Crystal, Symmetry, Theory, Result
trigonal Ti5AlC3H, P3m1, r²SCAN, logarithmic average phonon frequency ω_log 38.2 meV; r2SCAN London penetration depth λL in the clean limit 72 nm; clean-limit coherence length (r2SCAN) 526 nm; r2SCAN product λ⟨ω²⟩ of EPC constant and mean square phonon frequency 1065 meV²
tetragonal H2 Na2 Pd1, I4/mmm, GGA-PBEsol, logarithmic average phonon frequency ω_log 29.3 meV; λep⟨(ħω)²⟩ 525 meV²
LiZrOsSn, F-43m, GGA-PBEsol, logarithmic average phonon frequency ω_log 16.2 meV; defect-free London length λL 61 nm; coherence length ξ of the defect-free superconductor 56 nm; Fermi-surface variation of the superconducting energy gap Δ 26 %; λep⟨(ħω)²⟩ 261 meV²
orthorhombic Ge2 Pt1, Pnnm, r²SCAN, logarithmic average phonon frequency ω_log 12.7 meV; r2SCAN London penetration depth λL in the clean limit 55 nm; clean-limit coherence length (r2SCAN) 1127 nm; r2SCAN product λ⟨ω²⟩ of EPC constant and mean square phonon frequency 127 meV²
trigonal Au1 Ge1 H1 K1, P3m1, GGA-PBEsol, logarithmic average phonon frequency ω_log 6.1 meV; defect-free London length λL 58 nm; coherence length ξ of the defect-free superconductor 583 nm; Fermi-surface variation of the superconducting energy gap Δ 36 %; λep⟨(ħω)²⟩ 109 meV²
cubic Ba1 Zn1, Pm-3m, GGA-PBEsol, logarithmic average phonon frequency ω_log 8.1 meV; defect-free London length λL 48 nm; coherence length ξ of the defect-free superconductor 654 nm; λep⟨(ħω)²⟩ 43 meV²
hexagonal Cl1 La1, P63/mmc, GGA-PBEsol, logarithmic average phonon frequency ω_log 14.8 meV; λep⟨(ħω)²⟩ 71 meV²
NbW2B4, Immm, GGA-PBEsol, logarithmic average phonon frequency ω_log 25.8 meV; defect-free London length λL 39 nm; coherence length ξ of the defect-free superconductor 193 nm; Fermi-surface variation of the superconducting energy gap Δ 49 %; λep⟨(ħω)²⟩ 853 meV²